First-principles data

Task: estimate the HSE06+D3 result for TlGeON [Pca21].
Answer: calculated Eg 3.47 eV

Q: What does GGA-PBE give for ThRh2 [P63/mmc]?
A: The calculated Eg is 0.00 eV.

Q: What does r2SCAN+rVV10 give for NiSe₂ (nickel selenide) [P1̄, No. 2]?
A: The calculated Eg is 0.00 eV.

Q: What does HSE give for K₃BiO₄ (potassium bismuth oxide) [P2/c, No. 13]?
A: The calculated Eg is 2.61 eV.